Calculated properties

NiPS [P21/c, #14], (001) facet, 10.9 Å thick by PBEsol+DMFT → maximum dynamically screened moment of a d shell in the paramagnetic state 0.152 μ_B, largest equal-time local magnetic moment of any d shell 1.064 μ_B, quasiparticle mass enhancement 1/Z 1.251
Cu3SbSe4 [I-42m], Co substituting for Sb, 1 in 4 by PBEsol+DMFT → maximum dynamically screened moment of a d shell in the paramagnetic state 1.333 μ_B, largest equal-time local magnetic moment of any d shell 1.904 μ_B